Within HSE06, a Ni atom occupying a Cr lattice site in WCr2 (Fd-3m, #227) (1 in 16) is found to have a DOS within ~0.4 eV of E_F of 0.738 states/eV per atom.
Within r2SCAN+rVV10, Cu3AsS2Se2 (Fmm2, #42) is found to have a DOS within ~0.4 eV of E_F of 0.274 states/eV per atom.
CmSe2 (P4/nmm) was studied in PBEsol, where its DOS within ~0.4 eV of E_F equals 0.238 states/eV per atom and its max. atomic spin moment m_s equals 6.649 μB.
Within r2SCAN+SOC, a Pb atom occupying a Sn lattice site in In7Sn2 (P-31m, #162) (1 in 6) is found to have a DOS within ~0.4 eV of E_F of 0.461 states/eV per atom.
Within HSE06, MgCdCu2O4 (Cmmm) (remark: doubtful: a missing or small moment may come from starting with too little spin, or none) is found to have a DOS within ~0.4 eV of E_F of 0.313 states/eV per atom.
La2MnAuN (P4/mmm, #123) was studied in r²SCAN, where its DOS within ~0.4 eV of E_F equals 0.651 states/eV per atom, its spin polarisation of the electronic states near the Fermi level equals -8.79 % and its max. atomic spin moment m_s equals 3.432 μB.
PdAgSn4 (P4/mmm, #123) was studied in LDA (remark: doubtful), where its DOS within ~0.4 eV of E_F equals 0.466 states/eV per atom.
A neutral V vacancy (next to 2 Rh and 6 V) in V7Rh (Im-3m) (32-atom cell) was studied in HSE06, where its DOS within ~0.4 eV of E_F equals 0.820 states/eV per atom.
A neutral H interstitial defect in PtNi6Ge (P-6m2, #187) (24-atom cell) was studied in PBEsol, where its DOS within ~0.4 eV of E_F equals 1.402 states/eV per atom, its spin polarisation of the electronic states near the Fermi level equals -15.21 % and its max. atomic spin moment m_s equals 0.261 μB.
Within TPSS, Ca2Au4AgGa3 (P-4m2) is found to have a DOS within ~0.4 eV of E_F of 0.404 states/eV per atom.
When BiMnO3 (monoclinic perovskite, C2) is measured, the ordered moment is 3.2 μB (for Mn, 20 K, neutron powder diffraction). orthorhombic bismuth manganite was studied in PBEsol, where its DOS within ~0.4 eV of E_F equals 0.189 states/eV per atom, its spin polarisation of the electronic states near the Fermi level equals 55.48 % and its max. atomic spin moment m_s equals 3.414 μB.
Within AM05, a Ta atom occupying a Ca lattice site (8-fold site) in Ca3Ir2Si4 (C2/m, #12) (1 in 9) is found to have a DOS within ~0.4 eV of E_F of 0.434 states/eV per atom.
Within PBEsol, a Pb atom occupying a Ge lattice site (site 1 of 3) in La2Cu3GaGe4 (P-4m2, #115) (1 in 16) is found to have a DOS within ~0.4 eV of E_F of 0.271 states/eV per atom.
Within mBEEF, Au substituting for Mo in A15 Mo3Ge (Pm-3n) (1 in 24) is found to have a DOS within ~0.4 eV of E_F of 0.538 states/eV per atom.
Within HSE06, η-Ta2N3 (Pnma) is found to have a DOS within ~0.4 eV of E_F of 0.193 states/eV per atom.
Within r²SCAN, a Fe atom occupying a Co lattice site (next to 4 Ge and 4 Si) in Co2Ni2Ge3Si5 (Cm, #8) (16.7% Fe) is found to have a DOS within ~0.4 eV of E_F of 0.256 states/eV per atom.
A neutral P vacancy defect in CrPd5P (P4/mmm, #123) (28-atom cell) was studied in HSE06, where its DOS within ~0.4 eV of E_F equals 0.325 states/eV per atom, its spin polarisation of the electronic states near the Fermi level equals 9.32 %, its total spin magnetic moment of the cell equals 14.3 μB and its max. atomic spin moment m_s equals 3.597 μB.
Sc2HfZn6 (P6/mmm, #191) was studied in HSE06, where its DOS within ~0.4 eV of E_F equals 0.514 states/eV per atom.
A neutral Pd vacancy defect (site 1 of 3) in Y2Pd4ZnSi3 (P-4m2, #115) (30-atom cell) was studied in optPBE-vdW, where its DOS within ~0.4 eV of E_F equals 0.522 states/eV per atom.
An Ir atom occupying a Co lattice site in Hf2CoGe2 (Cmmm, #65) (1 in 6) was studied in r2SCAN+rVV10, where its DOS within ~0.4 eV of E_F equals 0.416 states/eV per atom.
Within PBEsol, Zr5Al (P-62m, #189) is found to have a DOS within ~0.4 eV of E_F of 0.972 states/eV per atom.
A neutral As vacancy defect in Hf6CuAs2 (P31m, #157) (27-atom cell) was studied in PBEsol, where its DOS within ~0.4 eV of E_F equals 0.829 states/eV per atom.
Neutral Au on the Mg site (next to 2 Au, 4 Mg and 6 Pt) in Mg6Pt5Au (P2/m, #10) (24-atom cell) was studied in HSE06, where its DOS within ~0.4 eV of E_F equals 0.189 states/eV per atom.
A neutral O interstitial in IrGaO4 (I41md) (24-atom cell) was studied in r²SCAN, where its DOS within ~0.4 eV of E_F equals 0.420 states/eV per atom.
ZrCoSi (Pnma, #62) was studied in v2-sregTM, where its DOS within ~0.4 eV of E_F equals 0.693 states/eV per atom.
Within r²SCAN, alpha-titanium (remark: doubtful: the average over energy may be far from the value at the Fermi level itself, and can even change the other way) is found to have a DOS within ~0.4 eV of E_F of 1.085 states/eV per atom.
Within LDA, Y2Sn3Sb (I41/amd, #141) is found to have a DOS within ~0.4 eV of E_F of 0.379 states/eV per atom.
Within r²SCAN, Mg4CuGa (C2/c) is found to have a DOS within ~0.4 eV of E_F of 0.350 states/eV per atom.
Within mBEEF, Sc3CoAu2 (P4/mmm, #123) is found to have a DOS within ~0.4 eV of E_F of 0.586 states/eV per atom, a spin polarisation of the electronic states near the Fermi level of 3.45 % and a max. atomic spin moment m_s of 1.455 μB.
A Ca atom occupying a Ta lattice site (3-fold site) in epsilon-tantalum mononitride (P-62m, #189) (1 in 18) was studied in r²SCAN, where its DOS within ~0.4 eV of E_F equals 0.160 states/eV per atom.
Within MS-B86bl, scandium disilicide (ScSi2) (C2/c, #15) is found to have a DOS within ~0.4 eV of E_F of 0.385 states/eV per atom.
Co2NiPtB4 (Cm, #8) was studied in r²SCAN, where its DOS within ~0.4 eV of E_F equals 0.404 states/eV per atom, its G_VRH equals 109.7 GPa, its aggregate Young's modulus Y (VRH) equals 292.9 GPa, its Poisson's ratio from the Hill-averaged bulk and shear moduli equals 0.335, its longitudinal wave speed c_L in a polycrystal equals 6.612 km/s and its S-wave velocity of the polycrystalline material equals 3.294 km/s.